Simulation summary

r2SCAN predicts that K2MgBe2Se4 (C2/m) has a mean atoms-in-molecules (AIM) charge on K of 0.81 e, a mean atoms-in-molecules (AIM) charge on Mg of 1.68 e, a mean atoms-in-molecules (AIM) charge on Be of 1.64 e and a mean atoms-in-molecules (AIM) charge on Se of -1.64 e.